r²SCAN+U predicts that CrP4O12 (P-1) has a G of 31.8 GPa, an elastic modulus (E) of 71.8 GPa, a Poisson ratio of 0.13, a D_calc of 2.69 g/cc, a bulk modulus −V(∂P/∂V) of 28.1 GPa and an elastic anisotropy index Aᵁ of 1.3.